According to BEEF-vdW on rescaled rev-vdW-DF2 geometries, the Al-terminated Al3Ti(110) slab with one As atom substituted for Al in its uppermost atomic plane (remark: the same calculation in rev-vdW-DF2 missed its lab check on pure metals) has a substitutional incorporation energy (As source: gaseous AsH3 minus 3/2 H2, Al sink: crystalline Al) of -1.61 eV and an E_segr from a like site at 5.4 Å depth to this site (negative if exothermic) of -0.81 eV.
At the BEEF-vdW on rescaled rev-vdW-DF2 geometries level, Ag substituting for one Ru atom at a depth of 1.3 Å in Al-terminated RuAl(100) (remark: the same calculation in rev-vdW-DF2 missed its lab check on pure metals) shows an energy to replace one ruthenium atom with silver using the elemental solids as reservoirs of 1.45 eV and an E_segr from a like site at 4.3 Å depth to this site (negative if exothermic) of 0.73 eV.
According to BEEF-vdW on rescaled rev-vdW-DF2 geometries, substitutional Cl at the Ir site 2.3 Å below the Al/Ir-terminated IrAl(110) surface (Cl displaced from the lattice site after relaxation) (remark: the same calculation in rev-vdW-DF2 missed its lab check on pure metals; metastable, as the impurity lies over 1 eV lower away from the site) has a substitution energy ΔE_sub (Cl source: HCl gas minus 0.5 H2, Ir sink: solid Ir) of 4.52 eV and an E_segr from a like site at 4.4 Å depth to this site (negative if exothermic) of -1.00 eV.
At the BEEF-vdW on rescaled rev-vdW-DF2 geometries level, molybdenum incorporated at one Si lattice site 3.2 Å beneath the Mo3Si(110) surface (Si-terminated) (remark: the same calculation in rev-vdW-DF2 missed its lab check on pure metals) shows an energy to replace one silicon atom with molybdenum using the elemental solids as reservoirs of 2.14 eV.
According to BEEF-vdW on rescaled rev-vdW-DF2 geometries, Pt in place of one Si atom 3.1 Å below the Si-terminated C54-TiSi2(111) surface (axes a < b < c) (remark: the same calculation in rev-vdW-DF2 missed its lab check on pure metals; the clean surface is partly reconstructed) has an energy to replace one silicon atom with platinum using the elemental solids as reservoirs of 0.16 eV and an E_segr from a like site at 4.4 Å depth to this site (negative if exothermic) of -0.26 eV.
At the RPBE on rescaled rev-vdW-DF2 geometries level, N replacing one Rh atom at a depth of 0.8 Å in Si-terminated RhSi(011) (MnP structure) (shortest axis b, longest axis c, nitrogen relaxes out of the lattice site) (remark: the same calculation in rev-vdW-DF2 missed its lab check on pure metals) shows a substitutional incorporation energy (N source: gaseous NH3 minus 3/2 H2, Rh sink: crystalline Rh) of 3.40 eV and an E_segr from a like site at 3.3 Å depth to this site (negative if exothermic) of -0.34 eV.
At the rev-vdW-DF2 level, F in place of one Ti atom 4.2 Å below the TiN(100) surface (F displaced from the lattice site after relaxation) (remark: this method missed its lab check on pure metals; run without spin, though it may be magnetic) shows a substitution energy ΔE_sub (F source: HF gas minus 0.5 H2, Ti sink: solid Ti) of 6.39 eV.
According to RPBE on rescaled rev-vdW-DF2 geometries, P in place of one Al atom in the top plane of the Al-terminated θ-CuAl2(001) surface (remark: the same calculation in rev-vdW-DF2 missed its lab check on pure metals) has a substitutional incorporation energy (P source: gaseous PH3 minus 3/2 H2, Al sink: crystalline Al) of 0.07 eV and an E_segr from a like site at 4.7 Å depth to this site (negative if exothermic) of -0.74 eV.
At the rev-vdW-DF2 level, Sn substituting for one Ir atom at a depth of 0.6 Å in Si-terminated IrSi(011) (shortest axis b, longest axis c, tin relaxes out of the lattice site) (remark: this method missed its lab check on pure metals; metastable, as the impurity lies lower away from the site) shows a ΔE_sub for host + α-Sn(s) → Sn-substituted host + Ir(s) of 0.12 eV.
At the BEEF-vdW on rescaled rev-vdW-DF2 geometries level, substitutional P at the Ni site 4.2 Å below the Al/Ni-terminated NiAl(110) surface (remark: the same calculation in rev-vdW-DF2 missed its lab check on pure metals) shows a reaction energy for substituting P for Ni, consuming PH3(g) and releasing 3/2 H2(g) and ferromagnetic Ni(s) of 2.07 eV.
According to BEEF-vdW on rescaled rev-vdW-DF2 geometries, Ru substituting for one Si atom in the top layer of the Co/Si-terminated CoSi(100) surface (remark: the same calculation in rev-vdW-DF2 missed its lab check on pure metals; the clean slab may be magnetic) has an energy to replace one silicon atom with ruthenium using the elemental solids as reservoirs of 2.09 eV.
At the rev-vdW-DF2 level, S in place of one Ni atom in the top plane of the Ni-terminated δ-Ni2Si(100) surface (axes b < a < c, S relaxes off the site) (remark: this method missed its lab check on pure metals; the clean slab may be magnetic; run without spin, though it may be magnetic; metastable, as the impurity lies lower away from the site) shows a ΔE_subst with H2S(g) → S + H2(g) as the S source and ferromagnetic Ni(s) as the Ni sink of -0.87 eV.